First-principles data

We ran hybrid DFT (HSE06) on interstitial oxygen near the interface between amorphous HfO2 and the underlying amorphous InGaZnO4 (0.5 Å into the amorphous HfO2 from interface 1, bonded to 1 O + 1 Zn at charge +2, bonded to 1 Hf + 1 In + 1 Zn at charge -2) (remark: one site in one model; its depth differs with its charge; this method missed its lab check) and found that its a_iso (17O, atom with the most spin, q = +1) is -48.5 MHz. We ran DFT-PBEsol on wurtzite Al0.67Sc0.33N with Y on 4.17% of the cation sites (stress-free, one quasi-random Al30Sc16Y2N48 cell, single domain) (remark: not checked against measurements) and found that its e33 is 2.82 C m⁻², its e31 is -0.79 C m⁻², its e15 is -0.25 C m⁻² and its clamped-film piezoelectric coefficient e31,f is -2.94 C m⁻². When Al on In's site next to interstitial H in bixbyite In2O3 (space group Ia-3) (charge +1, C1 symmetry, atom: the defect's H, with 1 O as neighbours) is calculated with DFT (r2SCAN), the H···O distance to the nearest acceptor that the O–H bond points toward is 1.87 angstrom, the O···O separation in the O–H···O contact with the nearest acceptor that the bond faces is 2.67 angstrom and the θ(O-H...O) to the closest acceptor in front of the O-H bond is 137 deg. We ran HSE06-D3//r2SCAN+rVV10 on Ta(NtBu)(NEt2)3 adsorbed on bare anatase TiO2(101) (coverage 0.52 × 10¹⁴ cm⁻², molecular state) (remark: not checked against measurements) and found that its adsorption energy, negative when adsorption is favourable is -2.02 eV. When an In atom (neighbours O at 2.12, 2.19, 2.20 and 2.33 Å; nearest metal Ga at 3.12 Å; 1.99 Å from the defect) with the most spin in its sphere at an O vacancy (charge +1; the missing O was bonded to 2 In and 1 Ga; nearest metals In at 2.0 Å, In at 3.0 Å, Ga at 3.1 Å, Ga at 3.2 Å and Ga at 3.3 Å) in amorphous In-Ga oxide (In:Ga = 1:1) is calculated with LAK on r2SCAN geometries (remark: not checked against measurements; a learned potential made the glass; the isotropic part lacks core polarization; this form is never the stable one in HSE06), the ¹¹⁵In Fermi contact hyperfine coupling is 7548 MHz, the smallest-magnitude principal value of the ¹¹⁵In hyperfine tensor is 7446 MHz, the intermediate-magnitude principal value of the ¹¹⁵In hyperfine tensor is 7458 MHz and the ¹¹⁵In HFCC (largest-magnitude principal component) is 7741 MHz. When the reaction Hf(MeCp)2Me(OMe) → Hf(MeCp)2(OMe)* + Me* (Hf(MeCp)2Me(OMe) = methoxo(methyl)bis(methylcyclopentadienyl)hafnium) at a full inhibitor layer of (dimethylamino)trimethylsilane (bound by SiMe3(NMe2) → SiC5H14N* + ½ H2; 2.0 per nm²) on bare W(110) slab (1.48 nm² periodic slab, gas held at 10 Pa) is calculated with transition-state theory on r2SCAN+rVV10 (remark: not checked against measurements; an unconfirmed saddle; the inhibitors move aside, over an unknown barrier; with estimated vibrations), the log10 of the prefactor of the reaction from the adsorbed state in s⁻¹ at 250 °C is 9.7 and the decadic logarithm of the rate coefficient in s⁻¹ for reaction out of the adsorbed state at 250 °C is -6.7. We ran DFT (r2SCAN) on an O atom (bonded to 3 In and 1 Zn; to 2 In and 1 Zn without the defect; 2.93 Å from the defect) at interstitial H (charge -1; as H on metal; nearest metals Ga at 1.6 Å, Zn at 2.1 Å, In at 3.1 Å, Zn at 3.2 Å and In at 3.3 Å) in a-In–Ga–Zn–O with cation ratio In:Ga:Zn = 3:1:2 (remark: such values missed their lab check; a learned potential made the glass; usually not the lowest form at this charge; includes a lasting rearrangement of the glass) and found that its electric quadrupole coupling constant C_Q of the O-17 nucleus is -2.73 MHz and its electric field gradient asymmetry parameter is 0.79. We ran DFT (r2SCAN) on an O atom (bonded to 1 In, 1 Ga and 2 Zn; 3.02 Å from the defect) at an O vacancy (charge 0; the missing O was bonded to 1 Ga and 3 Zn; nearest metals Zn at 1.7 Å, Ga at 1.8 Å, Zn at 2.2 Å, Zn at 3.3 Å and Zn at 3.5 Å) in amorphous InGaZnO4 of low density (5.53 g/cm³) (remark: such values missed their lab check; a learned potential made the glass) and found that its electric quadrupole coupling constant C_Q of the O-17 nucleus is -1.36 MHz and its electric field gradient asymmetry parameter is 0.59. We ran ωB97M-V//ωB97X-D3(BJ) on the GaF2 + HF abstraction channel of the gas-phase H + GaF3 reaction and found that its H(products) − H(reactants) at 298 K is -56.4 kJ/mol, its reaction Gibbs energy ΔrG at 100 °C and 1 bar is -73.4 kJ/mol, its reaction Gibbs energy ΔrG at 200 °C and 1 bar is -77.6 kJ/mol, its reaction Gibbs energy ΔrG at 300 °C and 1 bar is -81.6 kJ/mol and its reaction Gibbs energy ΔrG at 400 °C and 1 bar is -85.4 kJ/mol. When Si2(ads) on Si-terminated WSi2(112), tetragonal phase is calculated with rev-vdW-DF2 (remark: the surface itself rearranges), the adsorbate net charge from Bader charge analysis is 0.20 e, the adsorption-induced work function change at a coverage of one adsorbate per 1.24 nm² is 0.15 eV and the maximum harmonic vibrational wavenumber of the adsorbate is 360 cm^-1. We ran PBE0-D3(BJ) on the gas-phase reaction In(tBu)Cl2 → InCl2 + tBu (remark: not checked against measurements) and found that its enthalpy of bond dissociation at 298 K is 202.5 kJ/mol and its reaction entropy change at 298 K, 1 bar is 182 J/(mol K). When the point defect V_Ti in Al2Ti intermetallic (space group Cmmm) (cell chosen so that a < b) is calculated with r2SCAN + transition-state theory with r2SCAN vibrations (remark: this method missed its lab check on diffusion in compounds; uses lower magnetic states in which it wasn't relaxed), the log10 of the defect diffusion coefficient along the b axis in cm²/s at 300 °C is -22.7. We ran r2SCAN molecular dynamics on a recoil event initiated on the oxygen sublattice of hafnium oxide (monoclinic baddeleyite structure, axes a < b < c, β = 99°, bonded to 4 Hf, 192-atom cell at 0 K, kicked along [0.99 -1 -0.94], 71° from pointing at a bonded neighbour, on a line that passes 0.1 Å from the O atom 3.6 Å ahead, one trajectory after a recoil of 14.3 eV) (remark: may be off, as a trajectory didn't conserve energy well) and found that its ΔE_pot at 313.74 fs (relative to the pristine crystal) is 8.90 eV, its ΔE_pot at 467.49 fs (relative to the pristine crystal) is 7.54 eV and its ΔE_pot at 703.73 fs (relative to the pristine crystal) is 7.14 eV. When interstitial O in amorphous In-Ga-Zn oxide (In:Ga:Zn = 2:1:2) (at a site where it rests at charge 0 as a peroxide ion, with O bonded to Zn at 2.00 Å, In at 2.14 Å, and O bonded to Zn at 1.93 Å, In at 2.27 Å, Fermi level at the conduction band minimum, against ½O2) is calculated with hybrid DFT (HSE06) (remark: a learned potential made the glass; not checked against measurements, and a related check on crystals missed; a single hole may be bound too weakly; one site in one model), the formation energy at charge -1 is 0.74 eV. We ran PBEsol ΔSCF on r2SCAN+rVV10 geometries on an S atom (in C6H5S; bonded to C, and to 2 Co of the surface) of reacted PhSH (split into C6H5S (on Co) and H (on Co)) on Co(0001) (clean surface) (θ = 1.19 nm⁻²) (remark: not checked against measurements; other products may be lower) and found that its core-level S 2p3/2 binding-energy shift (relative to S bonded to H and C in gaseous PhSH, after adding the adsorbate-free surface's work function) is -1.96 eV. We ran PBE0-D3(BJ)//ωB97X-D3(BJ) on the gas-phase dissociation (SiMe2O)3 → C5H15O3Si3 (SMILES C[Si]1O[Si](C)(C)O[Si](C)(C)O1) + CH3 (parent molecule: hexamethylcyclotrisiloxane) (remark: not checked against measurements) and found that its 0 K bond dissociation energy is 3.96 eV.